DFT results

crystal; symmetry; theory; remark; ΔHf [eV per atom]
Cu2Au2In5Sn3; Fmm2; BEEF-vdW; doubtful: it includes the strain energy of another functional's geometry; -0.03
Cs2KRbMg2Cd2Sb4; Fmm2; MACE-MPA-0 (machine-learned potential); -; -0.49
BaInBi4; F-43m; DFT-PBEsol; -; -0.30
Ge2O3; R-3; DFT (LDA); doubtful: it includes the strain energy of another functional's geometry; -1.76